Calculated properties

Crystal, Space group, Case, Theory, Remark, Result
tetragonal Zr6PdIn, I4/mmm, "(100)-oriented surface, 11.0 Å film", HSE12s, -, average DOS within approximately ±0.2 eV of the Fermi level 1.024 states/eV per atom
tetragonal Rh4Ni, I4/mmm, "(101)-oriented surface, 7.9 Å film", DFT (r2SCAN), -, average DOS within approximately ±0.2 eV of the Fermi level 1.705 states/eV per atom
YIrGa, Pnma, "(001) surface, 7.7 Å film", hybrid DFT (HSE06), -, average DOS within approximately ±0.2 eV of the Fermi level 0.678 states/eV per atom
Ca5ZnIn4, P4/mmm, "(110) surface, 5.3 Å film", r²SCAN+SOC, "doubtful: the cells may differ in a second way, such as a distortion that only some of them made, so their differences needn't come from the stated change", average DOS within approximately ±0.2 eV of the Fermi level 0.589 states/eV per atom
Ag, -, "(311)-oriented surface, 4.9 Å film", DFT (PBEsol), -, average DOS within approximately ±0.2 eV of the Fermi level 0.305 states/eV per atom
Mn2Co3Al, Cmmm, "(010) surface, 17.8 Å film", DFT (r2SCAN), -, average DOS within approximately ±0.2 eV of the Fermi level 0.593 states/eV per atom; spin polarization around the Fermi energy 35.11 %; largest single-site spin moment (m_max) 3.557 μB
Ti4RhAg, P4/mmm, "(110) surface, 8.5 Å film", DFT (PBEsol), -, average DOS within approximately ±0.2 eV of the Fermi level 1.265 states/eV per atom
rhombohedral Pd2Sn4Sb, R-3m, "(0001)-oriented surface, 9.5 Å film", OFR2, -, average DOS within approximately ±0.2 eV of the Fermi level 0.488 states/eV per atom
hexagonal NiSn, P6_3/mmc, -, r²SCAN-L, -, average DOS within approximately ±0.2 eV of the Fermi level 0.520 states/eV per atom; average band velocity magnitude at E_F 6.980 10⁵ m/s
trigonal Ru4RhNi, P3m1, "(11-20)-oriented surface, 5.3 Å film", r²SCAN+rVV10, "doubtful: the cells may be in different spin or electronic states, so their differences needn't come from the stated change", average DOS within approximately ±0.2 eV of the Fermi level 1.188 states/eV per atom
ZnInF6, R-3, -, hybrid DFT (HSE06), -, average DOS within approximately ±0.2 eV of the Fermi level 0.512 states/eV per atom
tetragonal TiIr2Ga, I4/mmm, -, BLYP, -, average DOS within approximately ±0.2 eV of the Fermi level 0.263 states/eV per atom; average band velocity magnitude at E_F 7.062 10⁵ m/s
orthorhombic Ti2ZnAl3, Cmmm, -, DFT (LDA), -, average DOS within approximately ±0.2 eV of the Fermi level 0.521 states/eV per atom
tetragonal VSiTe, P4/nmm, -, rVV10, -, average DOS within approximately ±0.2 eV of the Fermi level 0.715 states/eV per atom; Voigt–Reuss–Hill shear modulus 30.51 GPa; Young's modulus (Voigt–Reuss–Hill average) 77.90 GPa; c11 178.5 GPa; c12 50.84 GPa; c13 23.58 GPa
TiMo3, Cmmm, "(010) surface, 11.2 Å film", DFT (r2SCAN), -, average DOS within approximately ±0.2 eV of the Fermi level 0.996 states/eV per atom
tetragonal WRu2, I4_1/amd, "(001)-oriented surface, 11.7 Å film", MVS, -, average DOS within approximately ±0.2 eV of the Fermi level 0.838 states/eV per atom
orthorhombic TiWGe4, F222, -, DFT (r2SCAN), -, average DOS within approximately ±0.2 eV of the Fermi level 0.361 states/eV per atom
tetragonal Sr2BiF2, I4/mmm, "(101)-oriented surface, 15.5 Å film", rev-vdW-DF2, -, average DOS within approximately ±0.2 eV of the Fermi level 0.109 states/eV per atom
hexagonal CaNbB4, P6/mmm, "(11-20)-oriented surface, 9.3 Å film", r²SCAN+D3(BJ), -, average DOS within approximately ±0.2 eV of the Fermi level 0.340 states/eV per atom
orthorhombic Mn3Ga2Al, Cmmm, "(100)-oriented surface, 3.8 Å film", hybrid DFT (HSE06), -, average DOS within approximately ±0.2 eV of the Fermi level 0.345 states/eV per atom; spin polarization around the Fermi energy -0.08 %; largest single-site spin moment (m_max) 4.202 μB
orthorhombic GaB2As2Sb, Imm2, -, DFT (PBEsol), -, average DOS within approximately ±0.2 eV of the Fermi level 0.189 states/eV per atom
orthorhombic Pd4BiAs3, Imm2, "(010)-oriented surface, 12.0 Å film", DFT (PBEsol), -, average DOS within approximately ±0.2 eV of the Fermi level 0.491 states/eV per atom
CoNi, Pnma, "(010) surface, 7.9 Å film", DFT (r2SCAN), -, average DOS within approximately ±0.2 eV of the Fermi level 0.785 states/eV per atom; spin polarization around the Fermi energy -62.82 %; largest single-site spin moment (m_max) 2.047 μB
B19 MoRh, Pmma, -, DFT (LDA), -, average DOS within approximately ±0.2 eV of the Fermi level 0.773 states/eV per atom; average band velocity magnitude at E_F 5.174 10⁵ m/s
L12 TiCo3, Pm-3m, "(311)-oriented surface, 6.4 Å film", DFT (r2SCAN), doubtful, average DOS within approximately ±0.2 eV of the Fermi level 0.743 states/eV per atom; spin polarization around the Fermi energy -60.07 %; largest single-site spin moment (m_max) 1.892 μB
orthorhombic Sr2Cu, Pnma, "(010)-oriented surface, 4.3 Å film", HISS, -, average DOS within approximately ±0.2 eV of the Fermi level 0.651 states/eV per atom
orthorhombic Ba6Au2Al, Fmmm, -, hybrid DFT (HSE06), -, average DOS within approximately ±0.2 eV of the Fermi level 0.837 states/eV per atom
hexagonal Y2SnC, P6_3/mmc, "(10-10)-oriented surface, 6.2 Å film", hybrid DFT (HSE06), -, average DOS within approximately ±0.2 eV of the Fermi level 0.632 states/eV per atom
Pt3Cu2, P-3m1, -, r²SCAN+SOC, -, average DOS within approximately ±0.2 eV of the Fermi level 0.717 states/eV per atom
tetragonal Mg4MnPd5, P4/mmm, "(110)-oriented surface, 4.3 Å film", DFT (r2SCAN), not the ground state; doubtful, average DOS within approximately ±0.2 eV of the Fermi level 0.356 states/eV per atom
tetragonal MgRu2Ge2, I4/mmm, -, WC, -, average DOS within approximately ±0.2 eV of the Fermi level 0.252 states/eV per atom
monoclinic Y6CSe3S2, C2/m, "(010)-oriented surface, 11.6 Å film", DFT (PBEsol), -, average DOS within approximately ±0.2 eV of the Fermi level 0.544 states/eV per atom